{"compound": "Al7 P1 Sb6", "space_group": "I-4m2", "method": "r2SCAN", "electron band mass [m₀]": 0.27}
{"compound": "C6H2Cl2N2O", "space_group": "P212121", "system": "on the lattice of C6H2Br2N2O", "method": "rVV10", "electron band mass [m₀]": 4.79}
{"compound": "C5H13O3P", "space_group": "P21/c", "method": "r2SCAN+D3(BJ)", "electron band mass [m₀]": 0.64}
{"compound": "B4 C1 Cl6 O1", "space_group": "R3m", "method": "TASK", "remark": "doubtful", "electron band mass [m₀]": 4.45}
{"compound": "AlN", "space_group": "Fm-3m", "method": "LDA", "electron band mass [m₀]": 0.40}
{"compound": "Cd1 Ga1 Ge1 In1 N4", "space_group": "I-4", "method": "r2SCAN", "electron band mass [m₀]": 0.11}
{"compound": "Bi2 Se1 Te2", "space_group": "R3m", "method": "rev-vdW-DF2", "remark": "doubtful: the gap is so narrow that the bands may be inverted", "electron band mass [m₀]": 0.09}
{"compound": "silicon tetrachloride (SiCl4)", "space_group": "I-43m", "system": "at 2 GPa", "method": "r2SCAN+D4", "electron band mass [m₀]": 0.89}
{"compound": "Ba2 Sb2 Sr1", "space_group": "P-3m1", "method": "HSE06", "electron band mass [m₀]": 0.39}
{"compound": "F2 O9 Pb2 Ti4", "space_group": "C2/m", "system": "+2% biaxial strain in the (010) plane", "method": "r2SCAN", "electron band mass [m₀]": 1.60}
{"compound": "Se1 Te7 Zn8", "space_group": "Pmm2", "method": "LDA", "electron band mass [m₀]": 0.09}
{"compound": "silica (SiO2)", "space_group": "P6322", "observed": "SiO2 (amorphous): electron mass = 0.5 m_e (film, tunnelling effective mass, thermally grown thin oxide, Fowler-Nordheim tunnelling)", "method": "r2SCAN", "electron band mass [m₀]": 0.57}
{"compound": "silver aluminate (AgAlO2)", "space_group": "P63/mmc", "system": "+1.2% shear strain between [11-20] and [1-100]", "method": "GLLB-SC", "electron band mass [m₀]": 0.53}
{"compound": "Cu6 S4 Se3 Te1 V2", "space_group": "Cm", "system": "-0.5% biaxial strain in the (001) plane", "method": "PBEsol", "remark": "doubtful", "electron band mass [m₀]": 1.47}
{"compound": "Rb1 Sc1 Te2", "space_group": "P63/mmc", "method": "rev-vdW-DF2", "electron band mass [m₀]": 0.61}
{"compound": "PbZn2O3", "space_group": "Immm", "system": "at 5 GPa", "method": "HSE06", "electron band mass [m₀]": 0.82}
{"compound": "As4 Ga2 Sr3", "space_group": "C2/c", "system": "-0.8% biaxial strain in the (100) plane", "method": "PBEsol", "electron band mass [m₀]": 0.29}
{"compound": "CS2", "space_group": "Pa-3", "method": "MGGAC", "electron band mass [m₀]": 2.25}
{"compound": "Bi2 Cs1 O5 Rb1", "space_group": "P1", "method": "PBEsol", "electron band mass [m₀]": 1.44}
{"compound": "Al2Se5", "space_group": "C2/m", "system": "at 3 GPa", "method": "r2SCAN+rVV10", "electron band mass [m₀]": 0.26}
{"compound": "Ca2 S3 Zn1", "space_group": "P-3m1", "method": "PBEsol", "electron band mass [m₀]": 0.48}
{"compound": "rubidium dibromoiodide (RbIBr2)", "space_group": "R-3m", "system": "+2.4% uniaxial strain along [0001]", "method": "LDA", "electron band mass [m₀]": 0.66}
{"compound": "Cs2 Fe1 O6 Se2", "space_group": "R-3m", "method": "r2SCAN", "remark": "doubtful", "electron band mass [m₀]": 4.41}
{"compound": "aluminum monosulfide (AlS)", "space_group": "Cmcm", "system": "on the lattice of GaS", "method": "AK13", "remark": "doubtful", "electron band mass [m₀]": 0.65}
{"compound": "Ca2 F2 O3 Ti1", "space_group": "P4/nmm", "system": "on the lattice of Sr2TiO3F2", "method": "r2SCAN", "electron band mass [m₀]": 0.94}
{"compound": "LaSiTe3", "space_group": "P-31m", "method": "r2SCAN+D3(BJ)", "electron band mass [m₀]": 0.50}
{"compound": "mercurous iodide (HgI)", "space_group": "I4/mmm", "method": "rev-vdW-DF2", "electron band mass [m₀]": 0.18}
{"compound": "Br5 Mn1 Mo1", "space_group": "C2/c", "method": "vdW-DF-C09", "remark": "doubtful", "electron band mass [m₀]": 1.62}
{"compound": "Al4 As4 S1 Zn1", "space_group": "R3m", "system": "-1.2% biaxial strain in the (0001) plane", "method": "PBEsol", "electron band mass [m₀]": 0.33}
{"compound": "NaBaLaBr6", "space_group": "P3", "system": "+1% biaxial strain in the (0001) plane, other dimensions held", "method": "HSE06", "remark": "doubtful: the differences between the cells may be largely numerical noise or rounding", "electron band mass [m₀]": 1.28}
{"compound": "rhombohedral indium oxide", "observed": "In2O3 (Ia-3): electron mass = 0.3 m_e (crystalline)", "method": "HSE06", "electron band mass [m₀]": 0.20}
{"compound": "Cd1 Na1 P1 S4", "space_group": "I-4", "method": "TPSS", "electron band mass [m₀]": 0.46}